DFT results

Compound  Symmetry  Case  Method  Computed Eg^dir [eV]  lab value
Pb2SSe  -  2D sheet  PBE0@PBE  2.328  -
InSc2N3  P-3m1, no. 164  +3% (0001) biaxial strain  GW (G₀W₀@PBE)  3.355  -
W2Se3Te  -  sheet, +2% biaxial strain in its plane  HSE  1.656  -
TiHfCaBaO6  I-4, no. 82  -  HSE  4.428  -
ZrPbO3  I4/m, no. 87  -  GGA-PBE  2.464  -
orthorhombic perovskite TiBaO3  -  [010] axis strained by +3%, remaining dimensions unchanged  GGA-PBE  2.997  unstrained TiBaO3 (P4mm): smallest direct gap = 3.05 eV (298 K, optical absorption)
PbSiS3  R3c, no. 161  uniaxial [0001] strain of -1%  HSE  2.073  -
α-GaAsO4  P3121  +2% biaxial strain in the (0001) plane  GGA-PBE  3.083  -